Computed values

According to transition-state theory on optB88-vdW//r²SCAN+rVV10, the reaction N-H* + Hf(NMe2)4 → N-Hf(NMe2)3* + HNMe2 (Hf(NMe2)4 = tetrakis(dimethylamido)hafnium) at a full inhibitor layer of butanoic acid (bound by nPrCOOH + NH2* → C4H7O2* + NH3; 4.3 per nm²) on NH2/NH-terminated amorphous Si3N4 (4.3 NH2/nm², 4.3 NH/nm²) (1.16 nm² periodic slab, gas held at 10 Pa) (remark: not checked against measurements; from a constrained structure, not a true saddle; its edge-sharing tetrahedra may be unusually reactive; one patch of a glass that a learned potential made; the final products' energy is unknown; the slab has a lower form; with estimated vibrations) has a log10 of the net turnover frequency in s⁻¹ at 150 °C, neglecting competing reactions of -56.4, a log10 of the net turnover frequency in s⁻¹ at 250 °C, neglecting competing reactions of -46.9 and a log10 of the net turnover frequency in s⁻¹ at 350 °C, neglecting competing reactions of -40.4.

According to transition-state theory on r²SCAN+rVV10, the reaction O-H* + Ru(EtCp)2 → O-Ru(EtCp)* + EtCpH (Ru(EtCp)2 = bis(ethylcyclopentadienyl)ruthenium) at a full inhibitor layer of (dimethylamino)trimethylsilane (bound by SiMe3(NMe2) + H* → SiC3H9* + C2H7N; 3.4 per nm²), less one molecule per cell, on a-TiO2 with a surface OH coverage of 4.1 per nm² (1.46 nm² periodic slab, gas held at 10 Pa) (remark: not checked against measurements; one patch of a glass that a learned potential made; with estimated vibrations) has a log10 of the net turnover frequency in s⁻¹ at 150 °C, neglecting competing reactions of -15.4, a log10 of the net turnover frequency in s⁻¹ at 250 °C, neglecting competing reactions of -12.8 and a log10 of the net turnover frequency in s⁻¹ at 350 °C, neglecting competing reactions of -11.0.

At the transition-state theory on rev-vdW-DF2//r²SCAN+rVV10 level, the reaction O-H* + HfCp2Cl2 → O-Hf(C5H5)Cl2* + CpH (HfCp2Cl2 = dichlorobis(cyclopentadienyl)hafnium) at a full inhibitor layer of acetic acid (bound by AcOH + OH* → C2H3O2* + H2O; 3.4 per nm²), less one molecule per cell, on a-SiO2 with a surface OH coverage of 4.1 per nm² (1.45 nm² periodic slab, gas held at 10 Pa) (remark: not checked against measurements; one patch of a glass that a learned potential made; the slab has a lower form; with estimated vibrations) shows a log10 of the net turnover frequency in s⁻¹ at 150 °C, neglecting competing reactions of -13.5, a log10 of the net turnover frequency in s⁻¹ at 250 °C, neglecting competing reactions of -11.6 and a log10 of the net turnover frequency in s⁻¹ at 350 °C, neglecting competing reactions of -10.2.

At the transition-state theory on rev-vdW-DF2//r²SCAN+rVV10 level, the reaction [C4H7O]* + Hf(NMe2)4 → NMe2* + [C4H7O]Hf(NMe2)3* (Hf(NMe2)4 = tetrakis(dimethylamido)hafnium) at a full inhibitor layer of butanal (bound by butanal → C4H7O* + ½ H2; 4.0 per nm²), less one molecule per cell, on pristine W(110) (1.48 nm² periodic slab, gas held at 10 Pa) (remark: not checked against measurements; the product can fall back, so it assumes a further step that takes 1 s; with estimated vibrations) shows a log10 of the net turnover frequency in s⁻¹ at 150 °C, neglecting competing reactions of -13.7, a log10 of the net turnover frequency in s⁻¹ at 250 °C, neglecting competing reactions of -13.4 and a log10 of the net turnover frequency in s⁻¹ at 350 °C, neglecting competing reactions of -14.4.

According to transition-state theory on r²SCAN+rVV10, the reaction Ru(EtCp)2 → C14H17Ru* + H* (by C-H scission, on the surface's metal atoms; Ru(EtCp)2 = bis(ethylcyclopentadienyl)ruthenium) on clean (100)-oriented TiN surface (1.16 nm² periodic slab, gas held at 10 Pa) (remark: this method missed its lab check on sticking probabilities; assumes that the H is carried off; crowded by its periodic images; its electronic state is in doubt) has a log10 of the net turnover frequency in s⁻¹ at 150 °C, neglecting competing reactions of -3.4, a log10 of the net turnover frequency in s⁻¹ at 250 °C, neglecting competing reactions of -2.9, a log10 of the net turnover frequency in s⁻¹ at 350 °C, neglecting competing reactions of -2.6 and a log10 of the net turnover frequency in s⁻¹ at 450 °C, neglecting competing reactions of -2.3.

According to transition-state theory on optB88-vdW//r²SCAN+rVV10, the reaction HfCl4 → HfCl3* + Cl* at a full inhibitor layer of ethanol (bound by EtOH → C2H5O* + H*; 5.1 per nm²), less one molecule per cell, on bare TiSi2 (C54) (001) (1.57 nm² periodic slab, gas held at 10 Pa) (remark: not checked against measurements; from a constrained structure, not a true saddle; the inhibitors move aside, over an unknown barrier; the product can fall back, so it assumes a further step that takes 1 s; the slab has a lower form; with estimated vibrations) has a log10 of the net turnover frequency in s⁻¹ at 150 °C, neglecting competing reactions of -1.9, a log10 of the net turnover frequency in s⁻¹ at 250 °C, neglecting competing reactions of -4.2 and a log10 of the net turnover frequency in s⁻¹ at 350 °C, neglecting competing reactions of -5.7.

According to transition-state theory on HSE06-D3(BJ)//r²SCAN+rVV10, the reaction O-H* + Ru(tmm)(CO)3 → O-Ru(CO)3(tmm·H)* (Ru(tmm)(CO)3 = tricarbonyl(trimethylenemethane)ruthenium) at a full inhibitor layer of acetic acid (bound by AcOH + OH* → C2H3O2* + H2O; 5.6 per nm²), less one molecule per cell, on Cu2O(100) with 5.6 bridging OH per nm² (a model of copper's native oxide) (1.43 nm² cell, gas at 10 Pa) (remark: not checked against measurements; other bonds change too; the product can fall back, so it assumes a further step that takes 1 s; with estimated vibrations) has a log10 of the net turnover frequency in s⁻¹ at 150 °C, neglecting competing reactions of -26.2, a log10 of the net turnover frequency in s⁻¹ at 250 °C, neglecting competing reactions of -23.9 and a log10 of the net turnover frequency in s⁻¹ at 350 °C, neglecting competing reactions of -22.2.

According to transition-state theory on optB88-vdW//r²SCAN+rVV10, the reaction O-H* + HfCl4 → O-HfCl3* + HCl at a full inhibitor layer of hexanethiol (bound by HexSH + OH* → C6H13S* + H2O; 4.2 per nm²) on a-HfO2 with a surface OH coverage of 6.7 per nm² (1.19 nm² periodic slab, gas held at 10 Pa) (remark: not checked against measurements; from a constrained structure, not a true saddle; one patch of a glass that a learned potential made; the separated products may be too high; the true top may be higher; with estimated vibrations) has a log10 of the net turnover frequency in s⁻¹ at 150 °C, neglecting competing reactions of -6.4, a log10 of the net turnover frequency in s⁻¹ at 250 °C, neglecting competing reactions of -5.4 and a log10 of the net turnover frequency in s⁻¹ at 350 °C, neglecting competing reactions of -4.7.

According to transition-state theory on r²SCAN+rVV10, the reaction Mo(cht)(CO)3 → Mo(cht)(CO)3* (between the inhibitors; Mo(cht)(CO)3 = tricarbonyl(cycloheptatriene)molybdenum) at a full inhibitor layer of ethanol (bound by EtOH → C2H5O* + ½ H2; 5.9 per nm²) on pristine Mo(110) (1.54 nm² periodic slab, gas held at 10 Pa) (remark: not checked against measurements; from a constrained structure, not a true saddle; the inhibitors move aside, over an unknown barrier; the top may be a constrained point on the way into the layer; with estimated vibrations) has a log10 of the net turnover frequency in s⁻¹ at 150 °C, neglecting competing reactions of -16.0, a log10 of the net turnover frequency in s⁻¹ at 250 °C, neglecting competing reactions of -13.7 and a log10 of the net turnover frequency in s⁻¹ at 350 °C, neglecting competing reactions of -12.1.

According to transition-state theory on optB88-vdW//r²SCAN+rVV10, the reaction O-H* + MoOF4 → O-MoF4(OH)* on hydroxylated monoclinic ZrO2(-111), with 4.5 bridging OH per nm² (1.33 nm² cell, gas at 10 Pa) (remark: r2SCAN+rVV10 missed its lab check on sticking probabilities; includes a rearrangement of the surface; other bonds change too; the product can fall back, so it assumes a further step that takes 1 s; with estimated vibrations) has a log10 of the net turnover frequency in s⁻¹ at 150 °C, neglecting competing reactions of -4.7, a log10 of the net turnover frequency in s⁻¹ at 250 °C, neglecting competing reactions of -2.6, a log10 of the net turnover frequency in s⁻¹ at 350 °C, neglecting competing reactions of -2.2 and a log10 of the net turnover frequency in s⁻¹ at 450 °C, neglecting competing reactions of -1.9.

At the transition-state theory on r²SCAN+rVV10 level, the reaction [C2H5O]* + Hf(NMe2)4 → NMe2* + [C2H5O]Hf(NMe2)3 (Hf(NMe2)4 = tetrakis(dimethylamido)hafnium) at a full inhibitor layer of ethanol (bound by EtOH + OH* → C2H5O* + H2O; 3.4 per nm²) on OH-terminated a-MoO3 (4.1 OH/nm²) as a model for molybdenum native oxide (1.46 nm² periodic slab, gas held at 10 Pa) (remark: not checked against measurements; from a constrained structure, not a true saddle; one patch of a glass that a learned potential made; with estimated vibrations) shows a log10 of the net turnover frequency in s⁻¹ at 150 °C, neglecting competing reactions of 4.1, a log10 of the net turnover frequency in s⁻¹ at 250 °C, neglecting competing reactions of 4.1 and a log10 of the net turnover frequency in s⁻¹ at 350 °C, neglecting competing reactions of 4.0.

At the transition-state theory on r²SCAN+rVV10 level, the reaction SiH3(nBu) → SiH2(nBu)* + H* (SiH3(nBu) = butylsilane) on pristine Ru(0001) (1.01 nm² periodic slab, gas held at 10 Pa) (remark: this method missed its lab check on sticking probabilities; an upper limit; no saddle was found; other bonds change too) shows a log10 of the net turnover frequency in s⁻¹ at 150 °C, neglecting competing reactions of 4.4, a log10 of the net turnover frequency in s⁻¹ at 250 °C, neglecting competing reactions of 4.4, a log10 of the net turnover frequency in s⁻¹ at 350 °C, neglecting competing reactions of 4.4 and a log10 of the net turnover frequency in s⁻¹ at 450 °C, neglecting competing reactions of 4.3.